Calculated properties

formula  space group  method  remark  energy of mixing from SnGe3 and SnSi3 in the P3m1 structure [meV/atom]
SnSi₂Ge  P3m1  PBE  -  17.64
Sn2Si5Ge  P3m1  PBEsol  doubtful: it includes the strain energy of another functional's geometry  10.80